- CuSi2P3 (space group Cmc21): the study of doping limits (r2SCAN, against HSE06's band edges) p-type doping limit relative to the valence band maximum -0.40 eV, n-type Fermi-level pinning position below the conduction band edge -0.11 eV